{"compound": "SiMe4 adsorbed on bare bixbyite Y2O3(111)", "system": "undissociated, 0.52 molecules/nm²", "method": "r²SCAN+rVV10", "remark": "not checked against measurements", "adsorption energy (negative if bound) [eV]": -0.80}
{"compound": "AlH2(EtCp) adsorbed on Al-terminated Ni2Al3(10-11)", "method": "rev-vdW-DF2", "remark": "an adsorbate's ring lies on the surface, and has nearly left its metal", "zero-point energy change on adsorption [eV]": -0.03, "net Bader charge on the adsorbate [e]": -2.94, "work function change on adsorption (one adsorbate per 1.21 nm²) [eV]": 0.07, "highest harmonic wavenumber of the adsorbate [cm-1]": 3001}
{"compound": "Ta4N5 (tantalum nitride)", "space_group": "I4/m", "system": "substitutional Os on the N site, energetically preferred site among the inequivalent ones", "method": "RPBE on r²SCAN geometries", "remark": "not checked against measurements", "solution energy (against bulk Os and N2) [eV]": 4.60}
{"compound": "ZnTe (zinc telluride)", "system": "substitutional Fe on the Zn site, spin-polarized, total moment 4 μB at charge state 0 and 3 μB at charge state -1", "method": "DD-r²SCAN", "remark": "such values missed their lab check", "relaxation energy (charge 0, from the geometry of charge -1) [eV]": 0.14, "Huang Rhys factor (charge 0, from the geometry of charge -1)": 8.2, "effective phonon energy (charge 0, along the 0/-1 configuration coordinate) [meV]": 15, "relaxation energy (charge -1, from the geometry of charge 0) [eV]": 0.14, "Huang Rhys factor (charge -1, from the geometry of charge 0)": 8.1, "effective phonon energy (charge -1, along the 0/-1 configuration coordinate) [meV]": 16}
{"compound": "Ir-Al compound IrAl", "space_group": "Pm-3m", "system": "substitutional Ta on the Ir sublattice at an anti-phase boundary on (110), 1/2[1-11] shift, after a sideways translation away from the ideal geometry", "method": "r2SCAN meta-GGA", "magnetic moment of Ta (far from the fault) [μB]": 1.36}
{"compound": "pristine hexagonal La2O3(0001)", "system": "O atom (bonded to H and C, and to La of the surface; donating an H bond to O) of intact adsorbed MeOH, 0.83 nm⁻² coverage", "method": "r²SCAN on r²SCAN+rVV10 geometries", "remark": "at best metastable, as a reacted form is lower; a little less sure, as it converged slowly", "Bader charge of O (with the core hole, counting its charge) [e]": -0.74, "adsorbate's gain of Bader electrons with the core hole (which overstates the charge transfer)": 0.18}
{"compound": "bare AlN(10-10) surface", "system": "ordered monolayer of the phosphonic acid C12H24F3O3P (R-PO(OH)2 → RPO3H* + H*, R = 12,12,12-trifluorododecyl, H* on a surface anion), coverage 4.32 molecules nm⁻², 2 per surface cell", "method": "rev-vdW-DF2", "remark": "protons moved, so the layer isn't quite the equation's product; the molecules pull a cation off the surface, and may etch it", "number of gauche bonds in the tails [per cell]": 0, "mean number of bonds to the surface [per molecule]": 3, "mean bond length from the molecule's O to the surface's Al [Å]": 1.84}
{"compound": "ScF3(100) surface at a six-coordinate site", "system": "ligand transfer F* + SiCl2(CH3)2 → Cl* + SiFCl(CH3)2, which hands Cl to a top Sc atom (originally bonded to 6 F), 1.62 nm² supercell", "method": "r²SCAN+rVV10", "remark": "other bonds change too", "zero-point correction to the reaction energy (from the separated reactants to the separated products) [eV]": 0.02}
{"compound": "Ru(0001)-(2×2) with 0.25 ML of O in hcp sites", "system": "surface Ru atom (bonded to O and 9 Ru, and to 2 C and Cr of the adsorbate; 0.9 Å below the adsorbate-free surface's top heavy atom; one of 3 alike) beside intact adsorbed Cr(CO)6, 0.99 nm⁻² coverage", "method": "PBEsol ΔSCF on r²SCAN+rVV10 geometries", "remark": "its lab check passed, but had no case like this; at best metastable, as a reacted form is lower", "core-level Ru 3d5/2 binding energy (from the Fermi level, calibrated to one measured line) [eV]": 280.19, "core-level Ru 3d5/2 binding-energy shift (relative to the substrate's own line) [eV]": 0.20}
{"compound": "NH2/NH-terminated β-Si3N4(0001) (6.0 NH2 nm⁻², 6.0 NH nm⁻²)", "system": "band of the rock of CH3 bonded to Si (mixed with the antisymmetric Si-C stretch of CH3 bonded to Si; the 3rd highest in wavenumber of 3 such; one mode per cell) at the reacting site after the step N-H* + SiMe3Cl → N-SiMe2Cl* + CH4, 1.5 nm² surface cell", "method": "rev-vdW-DF2", "remark": "not checked against measurements; the product may have lower forms", "infrared intensity (per cell, field normal to the surface) [km/mol]": 0.6}
{"compound": "H2(ads) → 2 H(ads) on Mo(110) covered with 12.5 CO nm⁻²", "system": "supercell area of 1.12 nm²", "method": "harmonic transition-state theory on r²SCAN+rVV10//rev-vdW-DF2", "remark": "the same calculation in rev-vdW-DF2 missed its lab check on clean surfaces' barriers; getting through the layer probably has a higher barrier", "log10 of the backward rate constant in s⁻¹ (300 °C, per site at unit coverages)": -5.6}
{"compound": "BN (boron nitride)", "space_group": "F-43m", "system": "knocked-on nitrogen atom, 29.7 eV PKA bonded to 4 B, 184-atom supercell, 0 K, recoil along [0.17 -1 0.01], 48° from the direction to a bonded neighbor, impact parameter 0.6 Å relative to the N atom 3.6 Å ahead, single trajectory", "method": "r²SCAN molecular dynamics", "number of vacant B sites left": 0.00, "number of vacant N sites left": 1, "number of atoms left out of place (interstitial, shifted or on another element's site)": 2, "number of atoms that took a like atom's site": 0.00, "final distance of the struck atom from its site [Å]": 3.0}